CdSiAsP in I212121, no. 24 / r2SCAN / crystal density 4.537 g cm⁻³ / average nearest-neighbor distance 2.369 Å / lattice constant a 5.763 Å / unit-cell edge length b 5.843 Å / c-axis lattice parameter 10.71 Å / average of the 4 shortest interatomic distances from the Cd site 2.608 Å